Computed values

1. TiNb3B4 [No. 8]: DFT (r2SCAN) lowest zone-centre optic mode frequency (negative when imaginary) 230.9 cm⁻¹
2. ordered ZrPtSe3.5Te0.5 [No. 156]: r2SCAN+D3(BJ) lowest zone-centre optic mode frequency (negative when imaginary) 19.19 cm⁻¹
3. B3N2P [No. 119]: DFT (r2SCAN) lowest zone-centre optic mode frequency (negative when imaginary) 367.9 cm⁻¹, average κ_L at 300 K 174.6 W/m-K, lattice contribution to the thermal conductivity normal to the c axis at 300 K 197.1 W/m-K, average κ_L at 300 K (isotopically pure) 192.4 W/m-K
4. Ti2Au [No. 140]: DFT-PBEsol lowest zone-centre optic mode frequency (negative when imaginary) 69.15 cm⁻¹
5. Cu2ZnSiSe2Te2 [No. 42]: PET-OMAD-S (machine-learned potential) lowest zone-centre optic mode frequency (negative when imaginary) 53.68 cm⁻¹
6. ordered Hg0.75Zn0.25Se0.25Te0.75 [No. 25]: DFT-PBEsol lowest zone-centre optic mode frequency (negative when imaginary) 19.86 cm⁻¹
7. ZrCu2Ni2Ga [No. 44], +0.5% isotropic strain within the (001) plane: DFT-PBEsol lowest zone-centre optic mode frequency (negative when imaginary) 68.97 cm⁻¹
8. lead hafnate [No. 148]: DFT-PBEsol lowest zone-centre optic mode frequency (negative when imaginary) 84.86 cm⁻¹
9. BaOsAsO6 [No. 149]: GAM (remark: not the ground state) lowest zone-centre optic mode frequency (negative when imaginary) 87.00 cm⁻¹
10. YHfZr2 [No. 123]: HISS+SOC lowest zone-centre optic mode frequency (negative when imaginary) -143.3 cm⁻¹
11. ordered In0.25Ga0.75As0.5Sb0.5 [No. 160], -1.5% isotropic strain within the (11-20) plane: DFT-PBEsol lowest zone-centre optic mode frequency (negative when imaginary) 26.97 cm⁻¹
12. In2AlBAs4 [No. 38]: DFT (LDA) lowest zone-centre optic mode frequency (negative when imaginary) 42.43 cm⁻¹
13. BaLuO6I [No. 149], +1% isotropic strain within the (0001) plane: DFT-PBEsol lowest zone-centre optic mode frequency (negative when imaginary) 71.25 cm⁻¹
14. Li2TeIBr5 [Cm], +2% uniaxial strain along [100]: r2SCAN+D3(BJ) lowest zone-centre optic mode frequency (negative when imaginary) 57.86 cm⁻¹
15. CaCdC4N4S4 [No. 5]: DFT-PBEsol lowest zone-centre optic mode frequency (negative when imaginary) 56.04 cm⁻¹, ε_∞ (isotropic average) 3.583, n_∞ (orientational average) 1.893
16. CaPdIn5 [P4/mmm]: PET-OMat-S (machine-learned potential) lowest zone-centre optic mode frequency (negative when imaginary) 54.95 cm⁻¹